According to DFT (PBE), InSn3 (space group I4/mmm) (remark: doubtful: it includes the strain energy of another functional's geometry) has a mixing enthalpy (reference states: In and Sn, both in space group I4/mmm) of 1.602 meV atom⁻¹.